Simulation summary

Compound  Space group  System  Method  Remark  Result
cubic Cs$_2$RbYF$_6$  Fm$\bar{3}$m  -  HSE06  without LO-TO splitting  highest optical phonon frequency at Γ 482 cm^-1
orthorhombic KNbB$_2$O$_6$  Pmn2$_1$  -  r²SCAN  -  ΔH$_f$ -2.69 eV per atom
tetragonal LiMg$_2$Sn$_2$  I4/mmm  wavelength: 300, thickness: 10  PBE  -  metric chroma (C*) 4; fraction of incident solar radiation absorbed by a flat surface 24 %; visible light transmittance of a 10 nm thick film 16 %; width of the hyperbolic energy window 0.00 eV
Pd2HgPb  Fm-3m  -  r²SCAN  -  ΔH$_f$ -0.20 eV per atom
paraelectric PbBi$_2$Nb$_2$O$_9$  -  -  r²SCAN  -  ΔH$_f$ -2.13 eV per atom
tetragonal Zr$_3$P  I$\bar{4}$  -  r²SCAN, from the Fermi surface  -  mean plasma energy ħω_p 1.43 eV
cubic Li$_2$PtZn  F$\bar{4}$3m  -  PBEsol  -  electron-phonon resistivity at 300 K along the direction of highest conductivity 8.32 μΩ·cm; ρ$_{max}$/ρ$_{min}$ over crystal directions 1.00; electron-phonon resistivity at 77 K in the Ziman approximation 1.42 μΩ·cm; phonon-limited TCR at 300 K 0.37 % per K; electron momentum relaxation time at 300 K (Drude model) 13.8 fs; PBEsol plasma energy 6.52 eV
Zr2SnO5  P21/c  -  r²SCAN  -  energy above the convex hull of competing phases 25 meV per atom
cubic Hg$_3$Sn  Pm$\bar{3}$m  -  PBEsol  -  magnetic moment 0.00 μB per atom
BaGaO(BO3)  P3  -  PBE0  -  ΔH$_f$ -2.52 eV per atom
cubic K$_2$LiCuF$_6$  Fm$\bar{3}$m  -  HSE06  -  ΔH$_f$ -2.47 eV per atom
CuHg2Se  R-3m  -  r²SCAN+rVV10  -  theoretical band gap E$_g$ 0.00 eV
trigonal NaCaCu$_2$Sb$_2$  P$\bar{3}$m1  -  r²SCAN  -  volume per atom 24.1 Å3/atom
cubic Li$_3$NbS$_4$  P$\bar{4}$3m  -  r²SCAN  -  volume per atom 27.9 Å3/atom
monoclinic Ac$_2$Mo$_3$Si$_4$  P2$_1$/c  -  r²SCAN  -  ΔH$_f$ -0.43 eV per atom
AlZr2SiTe2  P-4m2  -  phonons alone in r²SCAN, at 300 K  -  r2SCAN electron mean free path at 300 K 12.7 nm